DFT results

With r²SCAN+rVV10, we obtain for the ligand transfer F* + Al(CH3)3 → CH3* + AlF(CH3)2, which hands CH3 to a top Y atom (originally bonded to 8 F) on YF3(010) (1.66 nm² surface cell) (remark: the saddle may be that of another motion) an interatomic C-Y distance in the activated complex (bond made by the reaction) of 2.53 Å, an interatomic Al-F distance in the activated complex (bond made by the reaction) of 1.69 Å, a r(Al-C) at the TS, bond broken of 3.44 Å, a F-Y interatomic distance at the saddle point, shorter of two bonds the reaction breaks of 2.27 Å, a F-Y interatomic distance at the saddle point, longer of two bonds the reaction breaks of 4.88 Å and a lower bound on the magnitude of the transition-state imaginary frequency of 44 cm⁻¹.

Calculations on the ligand transfer F* + Si(CH3)4 → CH3* + SiF(CH3)3, which hands CH3 to a top Y atom (originally bonded to 3 O and 3 F) on F-covered bixbyite Y2O3(111) with 3.1 F atoms per nm² (1.94 nm² surface cell) with r²SCAN+rVV10 yield an interatomic C-Y distance in the activated complex (bond made by the reaction) of 2.87 Å, an interatomic Si-F distance in the activated complex (bond made by the reaction) of 1.72 Å, a r(Si-C) at the TS, bond broken of 2.37 Å, a r(F-Y) at the TS, bond broken of 4.75 Å and a lower bound on the magnitude of the transition-state imaginary frequency of 117 cm⁻¹.